First-principles data

gas-phase dissociative electron attachment e⁻ + SiMe2(OSiMe3)2 → SiMe2(OSiMe3) + OSiMe3⁻, parent molecule: octamethyltrisiloxane
functional: ωB97M-V//ωB97X-D3(BJ)
remark: not checked against measurements
E$_{th}$ (thermochemical, 0 K): 3.23 eV

amorphous InGaZnO$_{4}$ quenched at 270 K/ps, H atom (neighbours Ga at 1.55 Å (which has 3 O); nearest O at 2.79 and 2.84 Å) at an O vacancy holding one H (charge -1; as H on metal; the missing O was bonded to 1 In, 1 Ga and 2 Zn; nearest metals Ga at 1.9 Å, Zn at 2.4 Å, Zn at 2.5 Å, In at 2.9 Å and Ga at 3.4 Å)
functional: LAK on r²SCAN geometries
remark: such values missed their lab check, which had only other elements; a learned potential made the glass; it may ionize in a larger cell; metals trap two of the electrons, and in HSE06 such forms are almost never as stable as charge +1
C_Q(²H): 0.083 MHz
EFG asymmetry parameter η: 0.01

freestanding (001)-oriented rutile TiO$_{2}$ (P42/mnm) film 10 cation layers thick, 2×2 slab, coverage of 2 NH$_{3}$ per 84 Å² on each face
functional: r²SCAN+rVV10
remark: not checked against measurements
relative change in interlayer spacing from the bulk value for cation layers 1 and 2 (layer 1 at the surface, mean of the two faces): -32.0 %
relative change in interlayer spacing from the bulk value for cation layers 2 and 3 (layer 1 at the surface, mean of the two faces): 27.2 %
relative change in interlayer spacing from the bulk value for cation layers 3 and 4 (layer 1 at the surface, mean of the two faces): -19.2 %
relative change in interlayer spacing from the bulk value for cation layers 4 and 5 (layer 1 at the surface, mean of the two faces): 18.4 %
relative change in interlayer spacing from the bulk value for cation layers 5 and 6 (layer 1 at the surface, mean of the two faces): -16.2 %

the gas-phase reaction AuMe(C2Me2) → AuMe + butyne, C2Me2: 2-butyne, butyne: 2-butyne
functional: a collision-limit estimate on r²SCAN-D4//PBE0-D3(BJ)
remark: not checked against measurements
log10 of the upper limit to the high-pressure-limit rate constant (s⁻¹) at 200 °C: 3.1
log10 of the upper limit to the high-pressure-limit rate constant (s⁻¹) at 300 °C: 5.5
log10 of the upper limit to the high-pressure-limit rate constant (s⁻¹) at 400 °C: 7.1

H/Ru(0001) with 1.3 H atoms nm⁻² adsorbed on the originally clean surface, reaction H(g) → H(surface), 0.76 nm² slab cell
functional: r²SCAN+rVV10
remark: this method missed its lab check
mean energy change of the reaction on going from zero to this coverage: -3.04 eV

the gas-phase reaction W(CO)5(OH2) → W(CO)4(OH2) + CO
functional: a collision-limit estimate on r²SCAN-D4//PBE0-D3(BJ)
remark: not checked against measurements
log10 of the upper limit to the high-pressure-limit rate constant (s⁻¹) at 200 °C: -2.0
log10 of the upper limit to the high-pressure-limit rate constant (s⁻¹) at 300 °C: 1.5
log10 of the upper limit to the high-pressure-limit rate constant (s⁻¹) at 400 °C: 3.9

gaseous GeBr2I2⁻, doublet, anion of: dibromodiiodogermane
functional: ωB97X-D3(BJ)
distance from central Ge to ligand Br: 2.379 Å
distance from central Ge to ligand I: 2.700 Å
Br–Ge–Br valence angle: 101 deg
bromine–germanium–iodine angle: 104 deg
I–Ge–I valence angle: 135 deg

4H-SiC (space group P63mc), O on C's site next to O on C's site, 4H polytype, charge -1, spin 1/2, on the hexagonal site of C and the hexagonal site of C, about C1 symmetry, nucleus: Si with 1 O at 1.86 Å and 3 C at 1.92 to 1.94 Å, with the most spin
functional: PBEsol on HSE06 geometries
remark: the isotropic part lacks core polarization
Si-29 contact hyperfine constant: -207 MHz
anisotropic ²⁹Si hyperfine constant b (A∥ = a + 2b): -19.8 MHz

gas-phase reaction Mo(C6H6)(CO)3 → Mo(CO)3 + C6H6
functional: ωB97M(2)//PBE0-D3(BJ)
remark: not checked against measurements
enthalpy change for the reaction at 298 K: 292.8 kJ/mol

bare W(110), surface W atom (bonded to 10 W, and to 2 C of the adsorbate; level with the adsorbate-free surface's top heavy atom; one of 2 alike) beside intact adsorbed 3-hexyne, coverage 0.88 per nm²
functional: r²SCAN on r²SCAN+rVV10 geometries
initial-state Bader charge of W (no core hole): 0.30 e
Bader charge on W in the core-hole state, including the charge of the hole: -0.28 e

fourth intermediate in the aqueous cleavage of the Si-H bond of Si(SiH3)(NH2)(OH)-H (a cluster model of silicon with nitrogen) by F⁻, 3 further explicit waters, etchant at 1 mol/L, associative path; at this point: with the bond broken and a new group on the center
functional: ωB97M-V/SMD//B3LYP-D4
charge of the central Si in Knizia's intrinsic atomic orbital scheme: 1.54 e
IAO-derived partial atomic charge on the H being displaced: -0.56 e
Si-F WBO (newly formed bond): 0.47

oxygen vacancy near the Al$_{2}$O$_{3}$/GaN(0001) interface, 3.2 Å into amorphous Al$_{2}$O$_{3}$ from interface 2 (N face, (000-1), of GaN), site bonded to 3 Al
functional: HSE06 hybrid DFT
remark: one site in one model; the glass itself may hold the carrier; this method missed its lab check
position of the vertical +1 → 0 level above the top of the valence band of GaN: 3.95 eV
ionic relaxation energy in charge state 0 after a vertical transition from charge state +1: 0.82 eV
position of the vertical 0 → +1 level above the top of the valence band of GaN: 1.80 eV
ionic relaxation energy in charge state +1 after a vertical transition from charge state 0: 1.33 eV
total mass-weighted displacement, +1/0: 2.4 amu^½ Å

ZnCl2 adsorbed on Ni(111)
functional: optB88-vdW//rev-vdW-DF2
remark: the same calculation in rev-vdW-DF2 missed its lab check on binding energies; some starts fell apart, so it may be short-lived
harmonic free energy of adsorption at 10 Pa and 200 °C: -0.61 eV
harmonic free energy of adsorption at 10 Pa and 300 °C: -0.38 eV
harmonic free energy of adsorption at 10 Pa and 400 °C: -0.16 eV

SiMe3Cl adsorbed on amorphous SiO2 with 4.1 Si-CH3 per nm², molecularly adsorbed at 0.69 per nm²
functional: r²SCAN+rVV10
remark: one small patch, and a learned potential made the glass
deformation energy of the surface: 0.01 eV
adsorbate distortion energy: 0.02 eV
interaction energy of adsorbate and substrate frozen in their adsorbed geometries: -0.47 eV
dispersion component of the adsorption energy from the nonlocal correlation functional: -0.33 eV

NEt3 adsorbed on bare RuO2(110), molecularly adsorbed at 0.85 per nm²
functional: rev-vdW-DF2
shortest bond from adsorbate N to surface Ru: 2.40 Å

initially bare TiN(100), after replacing 2.8 N per nm² by 3 Cl each, 0.71 nm² cell
functional: r²SCAN+rVV10
remark: a rebuilt layer, which a real surface needn't reach
mean Bader charge of added Cl bonded to 2 Ti: -0.67 e
mean Cl-Ti bond distance for added Cl coordinated to 2 Ti: 2.450 Å

Si$_{0.5}$Ge$_{0.5}$(100)-(2×1), with one H on each dimer atom, after replacing 6.5 H per nm² by F, 1.23 nm² slab cell
functional: r²SCAN+rVV10
remark: a rebuilt layer, which a real surface needn't reach; one random arrangement of the alloy; this method missed its lab check on level shifts
valence band maximum of the slab relative to vacuum: -5.95 eV
vacuum-aligned CBM energy of the slab: -5.47 eV

substitutional Al at a site 2.3 Å below the Pd(111) surface
functional: rev-vdW-DF2
height of Al relative to the top atomic plane of the clean surface: -2.20 Å
distance of Al from the ideal lattice position: 0.06 Å
shortest Al–Pd distance: 2.67 Å
q$_{Bader}$(Al): 1.85 e
maximum host-atom displacement: 0.05 Å

Si$_{40}$O$_{40}$N$_{18}$C$_{10}$H$_{14}$ model of amorphous SiOCN with 11 at.% hydrogen, one CO2 molecule, at one cell's bottleneck, in a ring of 11 Si, 1 C, 3 N and 7 O atoms, centred 2.17 Å from the nearest atom of the undisturbed glass, closest contact C to H 2.32 Å
functional: rev-vdW-DF2 on r²SCAN+rVV10 geometries
remark: not checked against measurements; the glass is a bond-switching model; for the intact gas, which may also react with the glass
bottleneck energy of the easiest permeation path through the glass, relative to the permeant in vacuum: 0.14 eV
energy barrier for diffusion along the easiest path through the glass (highest point minus lowest-energy site): 0.58 eV

zinc-blende GaAs (space group F-43m), interstitial Li, in the growth that favours it most, with chemical potentials relative to the elements of -0.87 eV for Li
functional: r²SCAN with HSE06 band edges + a hydrogenic model with r²SCAN's band mass
remark: a lower state may be missing; not checked against measurements
E$_{form}$ at the VBM (q = 0): 1.19 eV

Mg and Si co-doped wurtzite GaN (8.33% and 8.33% of cation sites, respectively), zero stress, one Ga$_{40}$Mg$_{4}$Si$_{4}$N$_{48}$ special quasirandom structure (SQS)
functional: HSE06 hybrid DFT
remark: not checked against measurements
a-axis lattice constant: 3.177 Å
c: 5.162 Å

clean (010)-oriented NiSi surface (Pnma convention, b shorter than a and c), S atom (bonded to 2 Si and Ni of the surface) of adsorbed atomic S, areal coverage of 0.89 per square nanometer
functional: RPBE ΔSCF on r²SCAN+rVV10 geometries
remark: not checked against measurements; the thin slab distorts; the surface is metastable, as it has a lower form; a bond of the surface opens
S 2p3/2 binding energy shift relative to S bonded to 2 H in gas-phase H$_{2}$S, with the work function of the adsorbate-free surface added: -3.85 eV

aqueous cleavage of the Si-Br bond of Si(SiH3)3-Br (a cluster model of silicon after a halogen's etch) by water (helped by F⁻), explicit solvation by 3 further H2O, 1 mol dm⁻³ etchant, by an associative mechanism
functional: PBE0-D3(BJ)/SMD//B3LYP-D4
remark: this method missed its lab check; in ωB97M-V/SMD it lies below a neighboring minimum, so is no barrier from that side
ΔG$_{TS2}$ (Si-Br breaking + 2 H transfers, T = 25 °C, relative to the free reactants): 5.6 kJ/mol

second intermediate in the aqueous cleavage of the Ge-Si bond of GeH(OH)2-SiH3 (a cluster model of SiGe) by F⁻, 3 further explicit waters, etchant at 1 mol/L, associative path; at this point: with the bond broken and a new group on the center
functional: B3LYP-D4/C-PCM
germanium–silicon separation along the bond to the leaving group: 4.417 Å
d(Ge–F) of the new bond: 1.789 Å
entering group–reaction centre–leaving group bond angle: 75 deg

reaction between adsorbed H$_{2}$O and one iodine adatom giving surface-bound HI and OH on the Si-terminated (011) face of MnP-structured RhSi (axes chosen so that b < a < c)
functional: r²SCAN+rVV10//rev-vdW-DF2
remark: the same calculation in rev-vdW-DF2 missed its lab check; a lower minimum lies just before the saddle; the saddle is mainly another motion than the bond's breaking
activation energy relative to the separately adsorbed reactants: 0.50 eV

gaseous NbOCl, name: chlorooxoniobium
functional: ωB97M-V//ωB97X-D3(BJ)
Nb(5s) character of the attached electron's orbital at the anion's equilibrium geometry: 49 %
Nb(4d) character of the attached electron's orbital at the anion's equilibrium geometry: 29 %
O(2p) character of the attached electron's orbital at the anion's equilibrium geometry: 5 %
fraction of the relaxed anion's excess-electron orbital outside the occupied free-atom shells: 14 %
RMS radius of the excess-electron orbital in the relaxed anion: 2.0 Å

the gas-phase dissociation InMe2(SiCl3)⁻ → InMe(SiCl3)⁻ + CH3
functional: ωB97M-V//ωB97X-D3(BJ)
remark: not checked against measurements
E$_{diss}$ at 0 K: 1.53 eV

Si–O bond cleavage by aqueous OH⁻ in the low-k organosilicate cluster model Si(CH$_{3}$)$_{2}$(OH)-OSiH$_{3}$, explicit solvation by 3 further H2O, 1 mol dm⁻³ etchant, by an associative mechanism
functional: LC-ωPBE-D3(BJ)/SMD//B3LYP-D4
remark: this method missed its lab check
free energy of the pre-reaction complex with respect to the isolated reactants at 25 °C: 0.1 kJ/mol
Gibbs energy of activation Δ‡G for TS1 measured from the isolated reactants (formation of the Si-O bond, 25 °C): 67.0 kJ/mol
ΔG of the adduct intermediate with respect to the separate reactants at 25 °C: 56.3 kJ/mol
Gibbs energy of the Si–O cleavage transition state (TS2) at 25 °C measured from the reactants at infinite separation: 64.0 kJ/mol
Gibbs free energy change from the separated reactants to the product complex at 25 °C: 2.6 kJ/mol

the reaction SiH2Cl2* → SiH2Cl* + Cl* on Si-terminated tetragonal WSi2(112)
functional: harmonic transition-state theory on rev-vdW-DF2
remark: this method missed its lab check on barriers
log₁₀ of the forward rate constant k$_{f}$ (s⁻¹) at 200 °C: 7.0
log₁₀ of the forward rate constant k$_{f}$ (s⁻¹) at 300 °C: 7.9
log₁₀ of the forward rate constant k$_{f}$ (s⁻¹) at 400 °C: 8.5
log₁₀(k_−1/s⁻¹), reverse step, per site with θ = 1 for each reacting adsorbate, T = 300 °C: -3.0
log₁₀ of the surface reaction probability per collision from the gas phase at 300 °C: -4.8

TiN(001)/HfO$_{2}$(010)/TiN(001) heterostructure with HfO$_{2}$ in the monoclinic phase, N atom (bonded to 4 Ti at 1.95 to 2.12 Å; 2.2 Å from the defect's centre; in the electrode's outer plane) at a Ti vacancy (in the electrode's outer plane) in a stack
functional: LAK ΔSCF on r²SCAN geometries
remark: atoms' shifts narrowly missed their lab check; one small model of the interface; the stack has a lower, rebuilt form
N 1s XPS peak position in binding energy (E$_{F}$ = 0, calibrated to one measured peak): 395.93 eV
ΔE$_{B}$(N 1s) relative to the electrode-interior average without the defect: -1.04 eV

zinc-blende boron arsenide, B-site Mo, 1×10²⁰ cm⁻³ of defects in the -1 charge state, neglecting phonon-carrier scattering
functional: PBEsol (partly with r²SCAN force constants) + T-matrix and Boltzmann transport
remark: the same calculation in r2SCAN missed its lab check on dopants that give free carriers; from a small supercell, whose images affect the defect strongly
κ$_{ph}$ at T = 200 K: 165 W/(m K)
κ$_{ph}$ at T = 400 K: 108 W/(m K)
κ$_{ph}$ at T = 600 K: 86.1 W/(m K)

amorphous In-Ga-Zn oxide (In:Ga:Zn = 3:1:1), O atom (bonded to 4 In; 2.78 Å from the defect) at interstitial H (charge -1; as H on metal; nearest metals Ga at 1.7 Å, In at 1.8 Å, Zn at 2.7 Å, In at 3.2 Å and In at 3.3 Å)
functional: r2SCAN meta-GGA
remark: not checked against measurements; a learned potential made the glass; usually not the lowest form at this charge; without the cell's charged background, about 0.2 eV higher per unit of positive charge; with the core hole its sign may differ
initial-state O 1s core-level shift (CLS) from the mean O binding energy in the defect-free film: 0.15 eV
initial-state O 1s core-level binding energy shift relative to the same atom in the defect-free structure: -0.21 eV